First-principles data

| crystal | case | functional | remark | reaction enthalpy at 298 K [eV] |
|---|---|---|---|---|
| reaction MoO2Cl2(g) + 2 NH3(g) → Mo(s) + N2(g) + 2 HCl(g) + 2 H2O(g) | - | CCSD(T) with measured sublimation enthalpies | - | 0.28 |
| reaction 1/2 [RuCl2(CO)3]2(g) → Ru(s) + Cl2(g) + 3 CO(g) | - | CCSD(T) with measured sublimation enthalpies | - | 4.06 |
| reaction Rh(cod)Cp(g) + 69/2 H2O2(g) → Rh(s) + 13 CO2(g) + 43 H2O(g) | cod: 1,5-cyclooctadiene | ωB97M-V with measured sublimation enthalpies | this method missed its lab check | -113.20 |